Calculated properties

Sr2CuTeO6 [I4/m]
functional: Boltzmann equation in r2SCAN+U+rVV10
remark: without scattering by spins
lattice thermal conductivity in r2SCAN+U with dispersion forces at 300 K in the worst direction: 2.82 W/(m K)
ratio of the best direction's lattice thermal conductivity to the worst's at 300 K by the Boltzmann equation in r2SCAN+U: 1.26
mean lattice thermal conductivity at 300 K by the Boltzmann equation in r2SCAN+U: 3.31 W/(m K)

trigonal CrScCl₆ [P3̄1c, no. 163]
functional: Boltzmann equation in r2SCAN+U+rVV10
remark: without scattering by spins
lattice thermal conductivity in r2SCAN+U with dispersion forces at 300 K in the worst direction: 0.87 W/(m K)
ratio of the lattice thermal conductivity in r2SCAN+U with dispersion forces at 300 K in the best direction to that in the worst: 5.48
mean lattice thermal conductivity in r2SCAN+U with dispersion forces at 300 K: 3.45 W/(m K)

trigonal CrScBr₆ [P3̄1c, no. 163]
functional: Boltzmann equation in r2SCAN+U+rVV10
remark: without scattering by spins
lattice thermal conductivity in r2SCAN+U with dispersion forces at 300 K in the worst direction: 0.63 W/(m K)
ratio of the lattice thermal conductivity in r2SCAN+U with dispersion forces at 300 K in the best direction to that in the worst: 4.54
mean lattice thermal conductivity in r2SCAN+U with dispersion forces at 300 K: 2.11 W/(m K)